Computed values

Ge<sub>2</sub>La<sub>2</sub>Sn [P4/mbm], neutral La on the Sn site (La<sub>Sn</sub>), 30-atom simulation cell, with respect to the elemental phases
functional: r2SCAN+D3(BJ)-ATM
remark: doubtful: it includes the strain energy of another functional's geometry
ΔE<sub>f</sub>: 0.08 eV

Y3VO7 [C2221], neutral O vacancy (site 1 of 5), 44-atom cell, from the pure elements
functional: HSE06
ΔE<sub>f</sub>: 4.13 eV